With LDA, we obtain for VSi₂C₃ in P3m1 a magnetization M of 0.00 μ_B/atom.
Calculations on barium iron tantalate in Fm3̄m with rev-vdW-DF2 (remark: not the ground state) yield a magnetization M of 0.50 μ_B/atom.